Formula	Space group	Case	lab value	Method	Computed minimum direct band gap [eV]
Sc4TiO8	C2/m	(010)-plane biaxial strain: -1.5%	-	GGA-PBEsol	2.993
orthorhombic SiSe2	Ibam	at 2 GPa	-	HSE06+D3(BJ)	2.731
2H-SiC	-	+0.8% strain applied along the [1-100] axis	unstrained SiC (cubic, F-43m): smallest direct gap 6.0 eV (300 K)	HSE	5.047
MgBeCd4Se2Te4	C2	+1% strain applied along the [010] axis	-	PBE0	2.352